Simulation summary

Within LDA, AgGaHg2Te4 in I-42m is found to have an energy of formation of -0.18 eV/atom.

MgO2Zn in I41/amd was studied in SevenNet-0 (machine-learned potential), where its energy of formation equals -2.04 eV/atom.

InAl3AsSb3 in Cm was studied in PET-OMat-S (machine-learned potential), where its energy of formation equals -0.18 eV/atom.

AgAlMo3Nb3 in Pmm2 was studied in HSE06 (remark: doubtful: it includes the strain energy of another functional's geometry), where its energy of formation equals 0.08 eV/atom.